DFT results

formula; system; method; remark; ΔH(298 K) relative to separated reactants [kJ mol⁻¹]
the reactant complex of the gas-phase protolysis MoCl5 + (CH3)2NNH2 → Mo(CH3N(CH3)NH)Cl4 + HCl; doublet; ωB97M-V//ωB97X-D3(BJ); not checked against measurements; -113.7
the reactant complex of the gas-phase reaction Hf(CH3)2Cp2 + Si(OH)(CH3)(OSiH3)2 → Hf(OSi(CH3)(OSiH3)2)(CH3)2Cp + CpH; "singlet; second reactant: a molecular model of a silanol beside a methyl; surface modeled: a low-k organosilicate"; r²SCAN-D4//ωB97X-D3(BJ); not checked against measurements; -25.0
reactant complex of the gas-phase reaction Hf(CH3O)(MeCp)2(CH3) + C6H5OH → Hf(OC6H5)(MeCp)2(CH3) + CH3OH; "singlet; second reactant: a molecular model of a phenolic hydroxyl; surface modeled: an oxidised carbon mask, or a resist"; PBE0-D3(BJ)//ωB97X-D3(BJ); not checked against measurements; -41.6
the product complex of the gas-phase ligand exchange AlH(CH3)2 + Si2H6 → AlH2(CH3) + CH3SiH2SiH3; singlet; PW6B95-D3(BJ)//ωB97X-D3(BJ); not checked against measurements; -28.1
reactant complex of the gas-phase abstraction MoH2Cp2 + NH2 → MoHCp2 + NH3; 2S+1 = 2; PBE0-D3(BJ)//ωB97X-D3(BJ); not checked against measurements; -14.7
entrance-channel complex of the gas-phase ScBr₃ + SiH₃ → ScBr₂ + SiH₃Br abstraction; 2S+1 = 2; PW6B95-D3(BJ)//ωB97X-D3(BJ); not checked against measurements; -56.8
ligand-exchange intermediate for AlH(CH₃)₂(g) + AlI₃(g) → AlH(CH₃)I(g) + Al(CH₃)I₂(g); total spin 0, having both the existing and the new bonds; PBE0-D3(BJ)//ωB97X-D3(BJ); not checked against measurements; -109.5
reactant complex of the gas-phase reaction Si(CH3)3(N(CH3)2) + cyclo[OSiH2OSiH2] → Si(CH3)3(OSiH2OSiH2N(CH3)2); "singlet; second reactant: a molecular model of a siloxane ring of two Si; surface modeled: silica"; r²SCAN-D4//ωB97X-D3(BJ); not checked against measurements; -53.1
reactant complex of the gas-phase reaction HfCpCl3 + Si(NH2)3 → HfCpCl2 + SiCl(NH2)3; "doublet; second reactant: a molecular model of a K centre, which is a threefold Si with an unpaired electron; surface modeled: silicon nitride"; r²SCAN-D4//ωB97X-D3(BJ); "not checked against measurements; strong spin-orbit coupling is left out"; -102.2
reactant complex of the gas-phase ligand exchange CuCl + SiH3N(CH3)2 → Cu(N(CH3)2) + SiH3Cl; spin-zero state; PW6B95-D3(BJ)//ωB97X-D3(BJ); not checked against measurements; -147.0
the reactant complex of the gas-phase reaction Ru(dmpd)2 + Si(OH)4 → Ru(OSi(OH)3)(dmpd) + Hdmpd; "singlet; second reactant: a molecular model of a silanol, in a model with no Si-H; surface modeled: silica; Hdmpd: 2,4-dimethyl-1,3-pentadiene, dmpd: 2,4-dimethylpentadienyl"; PW6B95-D3(BJ)//ωB97X-D3(BJ); not checked against measurements; -33.5
pre-reactive complex for Al(CH₃)₃ + Si(OH)₂(OSiH₃)₂ → Al(OSi(OH)(OSiH₃)₂)(CH₃)₂ + CH₄ (gas phase); "singlet; second reactant: a molecular model of a geminal silanol; surface modeled: silica"; PW6B95-D3(BJ)//ωB97X-D3(BJ); not checked against measurements; -79.6
intermediate in the homogeneous gas-phase conversion of NbCl₅ and N₂H₄ into Nb(NH₂NH)Cl₄ and HCl via protolysis; singlet state, with the old H-N and the new Nb-N as its only reacting bonds; r²SCAN-D4//ωB97X-D3(BJ); not checked against measurements; -38.3
pre-reactive complex for gas-phase ligand exchange between In(CH₃)₃ and Zn(C₂H₅)₂ to form In(C₂H₅)(CH₃)₂ and Zn(C₂H₅)(CH₃); spin-zero state; r²SCAN-D4//ωB97X-D3(BJ); not checked against measurements; -31.9
reactant complex (RC) for PtCl₂(CO)₂ + (CH₃)₃CNH₂ → Pt((CH₃)₃CNH)Cl(CO)₂ + HCl (protolysis, gas phase); spin-zero state; r²SCAN-D4//ωB97X-D3(BJ); not checked against measurements; -29.9
product complex of the gas-phase silylation Nb((CH3)3CN)(N(CH3)2)3 + SiH4 → Nb((CH3)3CN)(N(CH3)2)2(SiH3) + HN(CH3)2; spin-zero state; ωB97M-V//ωB97X-D3(BJ); not checked against measurements; 9.2